First-principles data

According to HSE06 (partly with r2SCAN force constants) + T-matrix and Boltzmann transport, substitutional B on the C site (B_C) in 4H-SiC (4H polytype, quasi-cubic (k) C site, neutral, 1 unpaired electron, 1e20 defects/cm³, averaged over directions) (remark: the same calculation in r2SCAN missed its lab check; leaves out scattering by the defect's spin or reorientation; rough, as its electronic state depends on the k-points; the force constants are rough) has a phonon thermal conductivity at 300 K with the defect's mass mismatch but unchanged force constants of 471 W/mK and a LTC at 300 K with the defect modelled solely by changes in interatomic force constants of 177 W/mK. At the HSE06 (partly with r2SCAN force constants) + T-matrix and Boltzmann transport level, substitutional C on the O site (C_O) in corundum (Al2O3) (charge -2, no free-carrier scattering, 1e20 defects/cm³, averaged over directions) (remark: the same calculation in r2SCAN missed its lab check on dopants that give free carriers; the defect's scattering is probably a little low; the change in the bonds probably reaches beyond the atoms calculated) shows a LTC at 300 K with the defect modelled solely by changes in interatomic force constants of 32.2 W/mK. At the r2SCAN + T-matrix and Boltzmann transport level, substitutional Cr on the Zn site (Cr_Zn) in ZnInGaO4 (space group #160) (ordered model, charge +2, 2 unpaired electrons, no free-carrier scattering, 1e20 defects/cm³) (remark: this method missed its lab check on dopants that give free carriers; the defect's scattering is probably a little low; leaves out scattering by the defect's spin or reorientation; the real, disordered material conducts heat much less well) shows a phonon thermal conductivity normal to the c-axis at 300 K of 22.9 W/mK and a lattice contribution to the thermal conductivity in the c direction at 300 K of 17.3 W/mK. At the PBEsol (partly with r2SCAN force constants) + T-matrix and Boltzmann transport level, substitutional Ca on the Al site (Ca_Al) in AlN (charge -1, no free-carrier scattering, 1e20 defects/cm³, averaged over directions) (remark: the same calculation in r2SCAN missed its lab check on dopants that give free carriers) shows a phonon thermal conductivity at 300 K with the defect's mass mismatch but unchanged force constants of 270 W/mK. At the r2SCAN + T-matrix and Boltzmann transport level, the O vacancy in monoclinic Ga2O3 (fourfold O site, charge +2, no free-carrier scattering, averaged over directions) (remark: this method missed its lab check on dopants that give free carriers; the defect's scattering is probably a little low; a lower structure may have been missed; this charge state may not be the stable one) shows a lattice thermal conductivity at 300 K for a defect concentration of 1 × 10¹⁷ cm⁻³ of 18.7 W/mK, a lattice thermal conductivity at 300 K for a defect concentration of 1 × 10¹⁸ cm⁻³ of 18.7 W/mK, a phononic thermal conductivity at 300 K with 1 × 10¹⁹ defects per cubic centimetre of 18.2 W/mK, a lattice heat conductivity for 1 × 10²⁰ defects per cubic centimetre at 300 K of 15.2 W/mK and a lattice part of the thermal conductivity at 300 K with 1 × 10²¹ defects per cm³ of 8.30 W/mK. According to PBEsol (partly with r2SCAN force constants) + T-matrix and Boltzmann transport, Nb on a lattice site (Nb_Si) in Si (charge +1, Nb relaxed off the site, no free-carrier scattering) (remark: the same calculation in r2SCAN missed its lab check on dopants that give free carriers; from a small supercell, whose images affect the defect strongly) has a lattice thermal conductivity at 300 K for a defect concentration of 1 × 10¹⁷ cm⁻³ of 131 W/mK, a lattice thermal conductivity at 300 K for a defect concentration of 1 × 10¹⁸ cm⁻³ of 126 W/mK, a phononic thermal conductivity at 300 K with 1 × 10¹⁹ defects per cubic centimetre of 103 W/mK and a lattice heat conductivity for 1 × 10²⁰ defects per cubic centimetre at 300 K of 55.3 W/mK. At the r2SCAN + T-matrix and Boltzmann transport level, substitutional Hf on the Ga site (Hf_Ga) in GaN (charge +1, no free-carrier scattering, 1e20 defects/cm³, averaged over directions) (remark: this method missed its lab check on dopants that give free carriers) shows a phonon thermal conductivity at 300 K with the defect's mass mismatch but unchanged force constants of 117 W/mK. At the r2SCAN + T-matrix and Boltzmann transport level, an interstitial Zn atom (Zn_i) in BN (space group #216) (charge +2, no free-carrier scattering) (remark: this method missed its lab check on dopants that give free carriers; the defect's scattering is probably a little low; rough, as it's largely extrapolated to long waves) shows a lattice part of the thermal conductivity at 300 K with 1 × 10²¹ defects per cm³ of 74.6 W/mK. At the r2SCAN + T-matrix and Boltzmann transport level, As on a lattice site (As_C) in cubic diamond (C) (charge +1, no free-carrier scattering) (remark: this method missed its lab check on dopants that give free carriers) shows a lattice thermal conductivity at 300 K for a defect concentration of 1 × 10¹⁷ cm⁻³ of 2320 W/mK, a lattice thermal conductivity at 300 K for a defect concentration of 1 × 10¹⁸ cm⁻³ of 2160 W/mK, a phononic thermal conductivity at 300 K with 1 × 10¹⁹ defects per cubic centimetre of 1510 W/mK and a lattice heat conductivity for 1 × 10²⁰ defects per cubic centimetre at 300 K of 585 W/mK. According to r2SCAN + T-matrix and Boltzmann transport, an interstitial H atom (H_i) in GaAs (charge +1, no free-carrier scattering, 1e20 defects/cm³) (remark: this method missed its lab check on dopants that give free carriers; the defect's scattering is probably a little low; rough, as an atom is too loosely held to be harmonic) has a lattice thermal conductivity at 300 K with defect scattering from force-constant changes only (defect mass neglected) of 27.5 W/mK. At the PBEsol (partly with r2SCAN force constants) + T-matrix and Boltzmann transport level, substitutional La on the Si site (La_Si) in β-Si3N4 (space group #176) (charge -1, La relaxed off the site, like an interstitial beside a vacancy, no free-carrier scattering, averaged over directions) (remark: the same calculation in r2SCAN missed its lab check on dopants that give free carriers; the defect's scattering is probably a little low; this method makes the pure crystal's conductivity far too high) shows a lattice thermal conductivity at 300 K for a defect concentration of 1 × 10¹⁷ cm⁻³ of 162 W/mK, a lattice thermal conductivity at 300 K for a defect concentration of 1 × 10¹⁸ cm⁻³ of 155 W/mK, a phononic thermal conductivity at 300 K with 1 × 10¹⁹ defects per cubic centimetre of 118 W/mK and a lattice heat conductivity for 1 × 10²⁰ defects per cubic centimetre at 300 K of 47.0 W/mK.